DFT results

Calculations on Cs3 La3 S5 Te1 in No. 8 with HSE06 hybrid DFT yield a computed electronic band gap of 3.22 eV.